Computed values

* Ag2 Ba2 Te5 Th1 [C2/m]: r2SCAN+rVV10 formation energy -1.3 eV per atom
* Ge10 Ho3 Ir4 Na2 [P4/mbm]: r²SCAN formation energy -0.6 eV per atom